Computed values

According to PBEsol ΔSCF on r2SCAN+rVV10 geometries, a surface Al atom (bonded to 3 O, and to C of the adsorbate; level with the adsorbate-free surface's top heavy atom) beside intact adsorbed InMe3 on bare a-Al2O3 surface (coverage 0.90 × 10¹⁴ cm⁻²) (remark: its lab check passed, but had no case like this; one small patch, and a learned potential made the glass; partly dissociated, with a bond stretched by over 18%; its calibration, in a metal, may not carry over; at best metastable, as a reacted form is lower) has an E_B(Al 2p3/2) (adsorbate-free surface E_vac = 0, calibrated to one experimental line) of 78.65 eV.